Simulation summary

[DFT-r2SCAN] zinc telluride, Sb-for-Te substitution (Sb_Te), charge state -1: interatomic separation r(Sb-Zn) for the 4 Zn atoms closest to Sb = 2.55 Å, longitudinal force constant ΦL(Sb–Zn) for the 4 Zn atoms nearest to Sb = 6.0 eV/Å²